DFT results

Q: What does r²SCAN give for ZnCrWO<sub>7</sub> (space group P2<sub>1</sub>)?
A: The calculated density is 4.20 g/cm³, the decomposition energy (negative if stable) is 88 meV/atom and the E<sub>coh</sub> is 5.18 eV atom⁻¹.

Task: estimate the PET-MAD, harmonic (on a structure that the potential relaxed and DFT didn't) result for MoN (molybdenum mononitride) (space group P-6m2).
Answer: wavenumber of the lowest-lying q = 0 optical phonon computed with an ML potential (negative for an unstable mode) 37 cm-1, MLIP highest zone-center phonon frequency without the non-analytical correction 557 cm-1, phonon ω<sub>min</sub> over cell-doubling q (ML potential, < 0 if imaginary) -180 cm-1, wavenumber of the largest imaginary mode from a machine-learned force field (written as negative, 0 if absent) -180 cm-1 and highest phonon wavenumber calculated with a machine-learning force field 560 cm-1